amorphous phase of TiO₂, reaction Ti-O + NH3 → Ti-NH2 + H-O of one molecule with one Ti-O bond, unreacted host alone, one representative scissile bond (2.02 Å), target Ti centre bound to 6 O, leaving-group O bound to 3 Ti at 109° and 129° to the scissile bond by r²SCAN+rVV10 (remark: a learned potential made the glass) → partial charge of the attacked titanium from Bader analysis 2.34 e, partial charge (Bader) on the leaving O -1.22 e